Formula, Symmetry, Case, Theory, Remark, Result, experiment
ordered In0.2Ga0.8As, "R3m, rhombohedral", "(11-20) face, film 8.1 angstroms in thickness", HSEsol, -, calculated band gap 1.57 eV, "In0.2Ga0.8As (alloy, F-43m): band gap 1.13 eV (film, 300 K, direct; epitaxial single crystal on (100) GaAs, n = 1e17-1e18 cm-3, electroreflectance)"
hexagonal close-packed elemental rhodium, -, -, DFT-LDA, -, density of states N(E) averaged over approximately EF ± 0.2 eV 1.707 states/eV per atom; mean Fermi speed 3.955 10⁵ m/s, -
MoNiSi, -, "(110) slab, film thickness ~10 Å, plane indexed on the ordered lattice", PW91, -, density of states N(E) averaged over approximately EF ± 0.2 eV 1.200 states/eV per atom; spin polarization P close to the Fermi level 36.61 %; maximum site-projected spin moment 0.811 Bohr magnetons, -
tetragonal tungsten silicide, -, "(001) face, film 3.9 angstroms in thickness", r²SCAN, -, density of states N(E) averaged over approximately EF ± 0.2 eV 0.963 states/eV per atom, -
titanium diantimonide, "I4/mcm, tetragonal", -, PET-OMAD-S (machine-learned potential), -, enthalpy of formation -0.47 eV/atom, -
Ru4IrCu3Al6, "Amm2, orthorhombic", -, GGA-PBEsol, -, enthalpy of formation -0.45 eV/atom, -
ordered PtGe0.5Si0.5, "P4mm, tetragonal", "neutral germanium on the platinum site (next to 4 Ge and 2 Si), 32 atoms per supercell, pure elements as reference", MACE-MPA-0 (machine-learned potential), -, defect formation enthalpy ΔHf 2.37 eV, -
theta-CuGa2, P4/mmm, "Fe substituting for Cu, 1 in 8", DFT-LDA, -, unit-cell parameter a 2.767 Å; cell parameter along the c axis 5.695 Å; mean dopant-site bond length (CN = 12) 2.573 Å; change in average atomic volume -1.034 %, -
elemental iron, "I4/mmm, tetragonal", at a (001) biaxial strain of +3%, AM05, -, density of states N(E) averaged over approximately EF ± 0.4 eV 0.969 states/eV per atom; spin polarization P close to the Fermi level 14.47 %; maximum site-projected spin moment 2.362 Bohr magnetons, "unstrained Fe (γ (fcc)): ordered moment 0.7 μB (for Fe, precipitates in fcc copper, 1.5-4.6 K, neutron diffraction)"
1T-TaS2, P-3m1, -, PBE+D3(BJ), -, unit-cell parameter a 3.328 Å; cell parameter along the c axis 5.783 Å; mass per unit volume 7.337 g/cm3; average nearest-neighbor distance ⟨dNN⟩ 2.466 Å; mean layer spacing 5.783 Å, "a = 3.365, c = 5.897 Å (1T, subcell of a superstructure), density 7.1 g/cm³ (1s, pycnometry)"
TiGeO4, Cmmm, "(010) surface, 6.5 Å film", GGA-PBEsol, -, IP 7.88 eV, -
MgZn5O6, Cm, -, GGA-PBE, -, enthalpy of formation -1.62 eV/atom, -
silver subfluoride (Ag2F), "P-3m1, trigonal", "(11-20) face, film 7.4 angstroms in thickness", DFT-LDA, -, work function φ 4.80 eV, -
Mg4SSeTe2, Amm2, "I substituting for S, 1 in 4", GGA-PBEsol, doubtful, total spin magnetic moment of the cell 0.252 Bohr magnetons; maximum site-projected spin moment 0.008 Bohr magnetons, -
CsMn2P2, "I4/mmm, tetragonal", "selenium dopant on a phosphorus site, site fraction 1/10", GGA-PBE, -, substitution energy 0.08 eV, -
MgBe3O4, Cm, -, SevenNet-l3i5 (machine-learned potential), -, volume per atom 8.2 Å^3/atom, -